First-principles data

Task: estimate the TASK on r2SCAN geometries result for MgZnO₂ in space group Pmc2₁ with 1.56% Cl substitution on the O sublattice, 6.6×10²⁰ cm⁻³ (ordered alloy, periodic array of neutral dopants, site beside 2 Mg and 2 Zn, at the undoped r2SCAN lattice, site symmetry m, no spin-orbit coupling) (remark: the same calculation in HSE06 missed its lab check; another form is close in energy, and other methods may prefer it).
Answer: optical effective mass along a (undoped host with as many electrons in rigid bands) 0.446 m_e, optical effective mass along b (undoped host with as many electrons in rigid bands) 0.473 m_e and optical effective mass along c (undoped host with as many electrons in rigid bands) 0.458 m_e

Task: estimate the TASK on r2SCAN geometries result for MgZnO₂ (Pmc21) with Ga replacing 6.25% of the Mg atoms, i.e. 1.3×10²¹ Ga atoms per cm³ (atomically ordered alloy, neutral dopants on a regular lattice, r2SCAN cell of the dopant-free crystal, SOC off) (remark: the same calculation in HSE06 missed its lab check).
Answer: optical effective mass along a (undoped host with as many electrons in rigid bands) 0.502 m_e, optical effective mass along b (undoped host with as many electrons in rigid bands) 0.531 m_e and optical effective mass along c (undoped host with as many electrons in rigid bands) 0.513 m_e

Q: What does r2SCAN give for MgZnO2 (Pmc21) with Si on 6.25% of the Mg sites (1.3×10²¹ cm⁻³) (ordered alloy, periodic array of neutral dopants, at the undoped r2SCAN lattice, no spin-orbit coupling) (remark: the same calculation in HSE06 missed its lab check)?
A: The optical effective mass along a (undoped host with as many electrons in rigid bands) is 0.591 m_e, the optical effective mass along b (undoped host with as many electrons in rigid bands) is 0.612 m_e and the optical effective mass along c (undoped host with as many electrons in rigid bands) is 0.599 m_e.